We ran ωB97M-V/C-PCM//B3LYP-D4 on the aqueous cleavage of the Ge-H bond of GeH(GeH3)2-H (a cluster model of germanium) by HF with acetic acid (3 additional explicit water molecules, 1 M preassociated etchant, direct pathway without adduct formation) (remark: this method missed its lab check; the change with temperature is unreliable; ωB97M-V's barriers for Ge and SiGe are far above those from measured etch rates) and found that its log10 of the Eyring rate constant per bond (s⁻¹) at 80 °C and 1 M preassociated etchant is -10.3.
When the aqueous oxidation of the Ge-H bond of Ge(OH)3-H by peracetic acid (3 further explicit waters, etchant at 1 mol/L, multistep oxidation) is calculated with LC-ωPBE-D3(BJ)/SMD//B3LYP-D4 (remark: this method missed its lab check; the change with temperature is unreliable; B3LYP-D4 and ωB97M-V disagree, so the saddle may be misplaced; ωB97M-V's barriers for Ge and SiGe are far above those from measured etch rates), the log10(k_Eyring/s⁻¹) per bond at 80 °C with 1 mol/L etchant is -11.8.
We ran DLPNO-CCSD(T)/CBS//B3LYP-D4 plus ωB97M-V/SMD solvation on the aqueous cleavage of the Si-O bond of Si(CH3)3-OSi(OH)3 (a cluster model of a silylated oxide or low-k film) by water (direct reaction in pure water with 3 more waters included explicitly, no intermediate adduct) (remark: this method missed its lab check; the change with temperature is unreliable) and found that its log10 of the pseudo-first-order Eyring rate constant per bond in s⁻¹ at 80 °C in pure water is -11.6 and its log10 of the pseudo-first-order Eyring rate constant per bond in s⁻¹ at 160 °C in pure water is -8.6.
We ran LC-ωPBE-D3(BJ)/SMD//B3LYP-D4 on Si–O bond cleavage in Si(OH)2F-OSiH3 (SiO2 cluster model) by HF with H3PO4 in aqueous solution (associative route in 1 M pre-associated etchant with 3 extra explicit solvent waters) (remark: this method missed its lab check; the change with temperature is unreliable) and found that its log10 of the Eyring rate constant per bond (s⁻¹) at 80 °C and 1 M preassociated etchant is 4.0 and its log10 of the Eyring rate constant per bond (s⁻¹) at 160 °C and 1 M preassociated etchant is 3.6.
We ran ωB97M-V/C-PCM//B3LYP-D4 on aqueous Si-N scission of Si(NHSiH3)3-NH2 (SiN cluster model) by 2 HF (associative route in 1 M pre-associated etchant with 3 extra explicit solvent waters) (remark: this method missed its lab check; the change with temperature is unreliable; ωB97M-V's Si-N barriers are far below those from measured etch rates) and found that its log10 of the Eyring rate constant per bond (s⁻¹) at 80 °C and 1 M preassociated etchant is 7.0.
When H2SO4-mediated Si–O bond hydrolysis in SiF3–OSiH3 (SiO2 cluster model) in water (associative route in 1 M pre-associated etchant with 3 extra explicit solvent waters) is calculated with ωB97M-V/C-PCM//B3LYP-D4 (remark: this method missed its lab check; the change with temperature is unreliable), the log10 of the Eyring rate constant per bond (s⁻¹) at 80 °C and 1 M preassociated etchant is 3.1 and the log10 of the Eyring rate constant per bond (s⁻¹) at 160 °C and 1 M preassociated etchant is 3.1.
We ran LC-ωPBE-D3(BJ)/SMD//B3LYP-D4 on the aqueous cleavage of the Si-N bond of Si(OH)3-NH2 (a cluster model of silicon nitride) by acid hydrolysis with H3O⁺ (1 further explicit water, etchant at 1 mol/L, associative path) (remark: this method missed its lab check; the change with temperature is unreliable; with so few waters the separated reactants lie too high, so the etchant seems too reactive; ωB97M-V's Si-N barriers are far below those from measured etch rates) and found that its log10(k_Eyring/s⁻¹) per bond at 80 °C with 1 mol/L etchant is 7.0 and its log10(k_Eyring/s⁻¹) per bond at 160 °C with 1 mol/L etchant is 8.3.
We ran ωB97M-V/C-PCM//B3LYP-D4 on the aqueous cleavage of the Si-N bond of Si(OH)-NH at a corner of the cage Si4(NH)6, whose other corners bear H (a cluster model of silicon nitride) by acid hydrolysis with H3O⁺ (associative attack at 1 molar etchant, with 3 more water molecules included explicitly) (remark: this method missed its lab check; the change with temperature is unreliable; ωB97M-V's Si-N barriers are far below those from measured etch rates) and found that its log10(k_Eyring/s⁻¹) per bond at 80 °C with 1 mol/L etchant is 9.1 and its log10(k_Eyring/s⁻¹) per bond at 160 °C with 1 mol/L etchant is 9.4.
We ran ωB97M-V/C-PCM//B3LYP-D4 on HF-promoted Si–N hydrolysis of the silicon nitride model cluster Si(OH)3-NHSiH3 in water (associative attack at 1 molar etchant, with 3 more water molecules included explicitly) (remark: this method missed its lab check; the change with temperature is unreliable; ωB97M-V's Si-N barriers are far below those from measured etch rates) and found that its log10(k_Eyring/s⁻¹) per bond at 80 °C with 1 mol/L etchant is 3.8.
We ran ωB97M-V/C-PCM//B3LYP-D4 on the aqueous cleavage of the Si-N bond of Si(OH)3-NHSiH3 (a cluster model of silicon nitride) by H2F3⁻ (3 further explicit waters, etchant at 1 mol/L, associative path) (remark: this method missed its lab check; the change with temperature is unreliable; ωB97M-V's Si-N barriers are far below those from measured etch rates) and found that its log10(k_Eyring/s⁻¹) per bond at 80 °C with 1 mol/L etchant is 2.3.
When HO2⁻-induced In–O scission in In(OH)2(H2O)-OIn(OH)2(H2O) (a cluster mimicking In2O3) in aqueous medium via a pathway that preserves the reagent's O–O bond (with 3 extra explicit water molecules and 1 M etchant, route where the new group first attaches to the metal) is calculated with PBE0-D3(BJ)/SMD//B3LYP-D4 (remark: this method missed its lab check; the change with temperature is unreliable; the metal has fewer neighbors than in many solids, so may react far more easily than its film; the metal may hold too few waters; ωB97M-V's barriers on metals are below measured ones; forms with a further bridge, which can be much lower, were left out), the log10(k_Eyring/s⁻¹) per bond at 80 °C with 1 mol/L etchant is 7.1.
We ran ωB97M-V/C-PCM//B3LYP-D4 on Zn-O bond cleavage in Zn(OH)(H2O)2-OZn(OH)(H2O)2 (a cluster model for In, Ga, Zn or Sn oxides such as IGZO or ITO) by H2PO4⁻ in aqueous solution (with 3 extra explicit water molecules and 1 M etchant, route where the new group first attaches to the metal) (remark: this method missed its lab check; the change with temperature is unreliable; the metal has fewer neighbors than in many solids, so may react far more easily than its film; the metal may hold too few waters; ωB97M-V's barriers on metals are below measured ones; forms with a further bridge, which can be much lower, were left out) and found that its log10(k_Eyring/s⁻¹) per bond at 80 °C with 1 mol/L etchant is 7.2 and its log10(k_Eyring/s⁻¹) per bond at 160 °C with 1 mol/L etchant is 8.4.
We ran ωB97M-V/C-PCM//B3LYP-D4 on aqueous Si-Ge scission with the HF/H3O⁺ pair as the etchant (SiH2(GeH3)-GeH3 cluster for SiGe) (3 additional explicit water molecules, 1 M preassociated etchant, direct pathway without adduct formation) (remark: this method missed its lab check; the change with temperature is unreliable; ωB97M-V's barriers for Ge and SiGe are far above those from measured etch rates) and found that its log10 of the Eyring rate constant per bond (s⁻¹) at 80 °C and 1 M preassociated etchant is -11.9.
When Si–Si bond rupture on H₂O attack in aqueous medium (silicon represented by the cluster Si(OH)3–SiH2OH) (+3 explicit H2O, pure H2O, associative) is calculated with r²SCAN-D4/SMD//B3LYP-D4 (remark: this method missed its lab check; the change with temperature is unreliable), the log10 of the pseudo-first-order Eyring rate constant per bond in s⁻¹ at 80 °C in pure water is -3.3 and the log10 of the pseudo-first-order Eyring rate constant per bond in s⁻¹ at 160 °C in pure water is -2.2.
We ran ωB97M-V/C-PCM//B3LYP-D4 on the aqueous cleavage of the Sn-O bond of Sn(OH)3-OGa(OH)2(H2O) (a cluster model of an oxide of In, Ga, Zn or Sn, such as IGZO or ITO) by HF (with 3 extra explicit water molecules and 1 M etchant, route where the new group first attaches to the metal) (remark: this method missed its lab check; the change with temperature is unreliable; the metal has fewer neighbors than in many solids, so may react far more easily than its film; the metal may hold too few waters; ωB97M-V's barriers on metals are below measured ones; forms with a further bridge, which can be much lower, were left out) and found that its log10(k_Eyring/s⁻¹) per bond at 80 °C with 1 mol/L etchant is 4.5.
We ran DLPNO-CCSD(T)/CBS//B3LYP-D4 plus ωB97M-V/SMD solvation on the aqueous cleavage of the Si-C bond of SiF3-CH3 (a cluster model of a low-k organosilicate) by F⁻ with NH4⁺ (3 further explicit waters, etchant at 1 mol/L, its parts already together, associative path) (remark: this method missed its lab check; the change with temperature is unreliable) and found that its log10 of the Eyring rate constant per bond (s⁻¹) at 80 °C and 1 M preassociated etchant is -8.5.